K2Zr(BO3)2 (R-3m), Al on Zr's site, in the growth that favours it most by r2SCAN with HSE06 band edges (remark: further charges may be stable) => formation energy with Fermi level at valence band top (charge 0) 1.69 eV, formation energy with Fermi level at valence band top (charge -1) 3.16 eV